{"compound": "NiCo2Al3", "space_group": "P4/mmm", "method": "PBEsol", "density of electronic states g(E) within roughly 0.2 eV on either side of the Fermi level [states/eV per atom]": 0.581}
{"compound": "YZn2Ga2", "space_group": "I4/mmm", "method": "r²SCAN", "density of electronic states g(E) within roughly 0.2 eV on either side of the Fermi level [states/eV per atom]": 0.239}
{"compound": "β-MoGe2", "space_group": "I4/mmm", "system": "-2.4% uniaxial strain along [100]", "method": "LDA", "density of electronic states g(E) within roughly 0.2 eV on either side of the Fermi level [states/eV per atom]": 0.263, "average electron speed at the Fermi level [10⁵ m/s]": 4.141, "strain-induced change in total energy [meV per atom]": 7.893, "uniaxial stress σ (positive in tension) [GPa]": -7.207}
{"compound": "CdPdAu6", "space_group": "I4/mmm", "system": "at 6 GPa", "method": "PBEsol", "density of electronic states g(E) within roughly 0.2 eV on either side of the Fermi level [states/eV per atom]": 0.299}